First-principles data

PtCl2(CO)2_ads + SiI3_ads → PtCl(CO)2_ads + SiClI3_ads over PtSi(011) with Si termination (cell axes b < a < c) by r2SCAN+rVV10//rev-vdW-DF2 (remark: this method puts whole depositions too far uphill; a pose with a barely broken bond is lower; a bond is so stretched that an adsorbate may be little more than its pieces) -> reaction energy (each species adsorbed separately) 0.37 eV
[Cu(C2H3O2)(OH)(H2O)3] in water, square pyramidal, doublet, ligand bound by 1 carboxyl O; ligand, in any protonation state: acetate by ωB97M-V/SMD//B3LYP-D4 with no outer waters -> Wiberg bond order from Cu to the ligand's carboxyl O 0.21, Wiberg bond order from Cu to hydroxide 0.33, lowest Wiberg bond order from Cu to water 0.06, highest Wiberg bond order from Cu to water 0.17
clean (0001) surface of ruthenium, reaction [C2H5S]* + Hf(NMe2)4 → NMe2* + [C2H5S]Hf(NMe2)3 (Hf(NMe2)4 = tetrakis(dimethylamido)hafnium) at a full inhibitor layer of diethyl sulfide (bound by Et2S → C2H5S* + C2H5*; 2.5 per nm²), less one molecule per cell,, supercell area of 1.57 nm² by rev-vdW-DF2//r2SCAN+rVV10 (remark: not checked against measurements) -> reaction energy (from the separated reactants to the separated products) 1.29 eV
free pair of neutral carbon and zirconium atoms, lowest state found, E(AB) − E(A) − E(B) by scalar-relativistic PBE0 (remark: not checked against measurements) -> interaction energy (0.4 Å apart) 979.8 eV, interaction energy (0.45 Å apart) 708.8 eV, interaction energy (0.5 Å apart) 526.0 eV, interaction energy (0.6 Å apart) 305.8 eV, interaction energy (0.7 Å apart) 181.8 eV, interaction energy (0.8 Å apart) 106.6 eV
hydrogen atom adsorbed on the Ni/Si termination of NiSi(010), axes b < a < c, 1.7 H atoms/nm², most stable site by RPBE on rescaled rev-vdW-DF2 geometries (remark: the same calculation in rev-vdW-DF2 missed its lab check on pure metals) -> adsorption energy (H taken from gaseous ½ H2, negative if exothermic) -0.33 eV
gas-phase dissociative electron attachment e⁻ + In(OMe) → In⁻ + OCH3 by PBE0-D3(BJ)//ωB97X-D3(BJ) (remark: not checked against measurements; an atom's spin-orbit lowering may be too small) -> thermochemical threshold energy at 0 K 2.86 eV
AlH2Cl* → AlHCl* + H* on Al/Rh-terminated RhAl(110) by r2SCAN+rVV10//rev-vdW-DF2 (remark: this method puts whole depositions too far uphill; a bond is so stretched that an adsorbate may be little more than its pieces) -> reaction energy (each species adsorbed separately) -0.15 eV
monoclinic HfO2, H_i–F_O complex, at the O site with 3 Hf neighbors (average distance 2.08 Å), spin moment 0 μB in the 0 charge state and 1 μB in the -1 charge state by DD-r2SCAN + one-dimensional multiphonon theory with HSE06 coupling (remark: one charge is never the lowest (negative U); from an extrapolated curve; such values missed their lab check badly, and real capture can be far faster) -> direct multiphonon capture cross-section at 300 K (electron capture at charge 0) 9.9e-15 cm²
Ti2AlC [P63/mmc], Co on Ti's site by DFT-r2SCAN -> Bader charge of Co 0.15 e, magnetic moment of Co 1.39 μB, relaxation volume -6.7 Å³, shortest Co-C distance 2.06 Å
cell of 16 MgO formula units in the NaCl structure with 4 Be substituting for Mg, one quasi-random cell, (111) film at -2% biaxial strain, space group P1, pseudocubic axes a ≤ b ≤ c, single domain at 0 K and fixed strain by DFT-PBEsol (remark: not checked against measurements; for one orientation of the dopants; r2SCAN+rVV10 misses the rise in permittivity seen in real (Be,Mg)O films) -> permittivity between fields of ±1 MV/cm (normal to the film) 10.7, polarization induced by 1 MV/cm (normal to the film, in the stiffer sense) 0.86 μC/cm², energy density stored at 1 MV/cm (normal to the film, in the stiffer sense) 0.42 J/cm³
alpha-quartz O2Si [P3221], Cu_Si, q = -1, S = 1, approximate C2 symmetry by PBEsol on HSE06 geometries -> net spin on all the Cu atoms 0.97 electrons, net spin on all the O atoms 0.98 electrons, net spin on all the Si atoms 0.04 electrons
F⁻-induced Si–Si bond scission in the silicon model cluster SiH(SiH3)2–SiH3 in water, explicit solvation by 3 further H2O, 1 mol dm⁻³ etchant, direct mechanism involving no adduct, as an alternative to the lowest route found by PBE0-D3(BJ)/SMD//B3LYP-D4 (remark: this method missed its lab check) -> Gibbs energy barrier at 25 °C (largest rise from the reactants or any minimum reached first) 128.6 kJ/mol